HISS + transition-state theory with r2SCAN prefactors gives interstitial H in amorphous InGaZnO4 (cooled at 270 K/ps) (168-atom sample no. 8) (remark: a learned potential made the glass; the activation energy is too high, to judge by measurements) a log10(D [cm²/s]) (q = +1, T = 100 °C) of -15.5, a log10(D [cm²/s]) (q = +1, T = 200 °C) of -12.6, a log10(D [cm²/s]) (q = +1, T = 300 °C) of -10.8 and a log10(D [cm²/s]) (q = +1, T = 400 °C) of -9.6.